[r2SCAN with HSE06 band edges] Bi2 Mg1 O5 (space group Pbca): p-type doping limit above the VBM = 0.64 eV, depth of the n-type pinning level below EC = -0.38 eV